Computed values

Ag20FeCu11 (I4mm, No. 107) was studied in DFT (r2SCAN), where its length of lattice vector a equals 5.740 Å and its c equals 29.47 Å.
Within BLYP, a neutral Li_i center in Na2PdO3 (C2/m, No. 12) (36-atom cell) is found to have a net spin magnetisation per cell of 1 μ_B and a max. atomic spin moment m_s of 0.505 μ_B.
The (010) facet of Ga2AlAsSe3 (Cm, No. 8) (3.9 Å film) was studied in DFT (r2SCAN), where its E_surf equals 0.40 J/m^2.
Within DFT (PBEsol), Pb8S2Te5Se (P2/m, No. 10) (remark: doubtful: the gap is so narrow that the bands may be inverted) is found to have an electron effective mass m* of 0.12 m₀.
A neutral Pt_Se center (site 9 of 9) in VPt4SSe9 (P3m1, No. 156) (45-atom cell, from the pure elements) was studied in rVV10, where its formation energy equals 0.89 eV.
The (11-20) facet of SnSi3C2Ge2 (P3m1, No. 156) (9.0 Å film) was studied in DFT (r2SCAN), where its electron affinity (EA) equals 4.66 eV.
A Mg_Ga center (site 3 of 6) in Ga6AlN2P5 (Cm, No. 8) (1 in 12) was studied in hybrid DFT (HSE06), where its calculated largest E_g near the Fermi energy equals 1.361 eV and its calculated HOMO-LUMO energy gap ΔE_HL equals 0.000 eV.
Within PET-OMat-S (machine-learned potential), a Cd_Al center (10-fold site) in PdAl2 (Pnma, No. 62) (1 in 16) is found to have a ΔE_sub of 0.63 eV.